HSE06 hybrid DFT gives Cs3Cu2P2Rb [No. 6] (under biaxial strain of -3.6% in the (100) plane) a calculated band-gap energy of 1.61 eV. r2SCAN+D3(BJ)-ATM predicts that O3SnSr [No. 148] has an orientationally averaged electronic relative permittivity εr,∞ of 3.547, a directionally averaged long-wavelength refractive index of 1.883 and a double refraction (ne − no) of -0.081. vdW-DF3-opt2 predicts that BeSeTe3Zn3 [No. 25] has a formation energy per atom of -0.44 eV per atom. DFT (PBEsol) predicts that Al3BrHg3I2S3 [No. 157] has a B0 of 19 GPa. DFT (PBEsol) predicts that AgBiBr3Cl3Fr2 [No. 42] has an orientationally averaged electronic relative permittivity εr,∞ of 5.029 and a directionally averaged long-wavelength refractive index of 2.243. GW (G₀W₀@r2SCAN) predicts that B2NP [No. 115] (under biaxial strain of -3% in the (110) plane) has a calculated band-gap energy of 2.02 eV. DFT (PBEsol) gives Cd4MgSe2Te3 [No. 160] (at p = 6 GPa) (remark: without LO-TO splitting) a highest-frequency Γ mode without LO–TO splitting of 315 1/cm. HSE06 hybrid DFT predicts that BaGeIrO6 [No. 149] (remark: not the ground state; without LO-TO splitting) has a highest-frequency Γ mode without LO–TO splitting of 756 1/cm. MACE-MPA-0 (machine-learned potential) gives AuCa3Ir2 [No. 123] a B0 of 67 GPa. HSE06 hybrid DFT predicts that Rh5Ni [P4/mmm] (+2% uniaxial strain along [001], other dimensions held) has a calculated band-gap energy of 0.00 eV. v2-sregTM gives Hf2MoPd [Fm-3m] a DOS near EF (about ±0.2 eV) of 0.402 states/eV per atom and an average band velocity magnitude at EF of 4.290 10⁵ m/s. SOGGA11 gives SnGeCO6 [P312] a V/N of 9.1 Å³/atom. HSE12 predicts that delta′-NbN [P63/mmc] (+0.8% uniaxial strain along [0001]) has a minimum optical phonon frequency ω_min at the Γ point (imaginary modes negative) of 179.6 1/cm. DFT (PBEsol) predicts that TaTiCN [P-6m2] has a DOS near EF (about ±0.2 eV) of 0.699 states/eV per atom, a spin polarisation in the vicinity of the Fermi level of -0.64 %, a Hill shear modulus of 119.4 GPa, a Hill Young's modulus EH of 313.9 GPa, an elastic stiffness c11 of 524.4 GPa and an elastic stiffness c12 of 174.8 GPa. DFT (PBEsol) predicts that LaRh2B2C [I4/mmm] (on the lattice of LaRh2B2N) (remark: without LO-TO splitting) has a highest-frequency Γ mode without LO–TO splitting of 1311 1/cm. PET-OMat-S (machine-learned potential) predicts that AuInS2 [No. 115] has a minimum optical phonon frequency ω_min at the Γ point (imaginary modes negative) of -33.23 1/cm.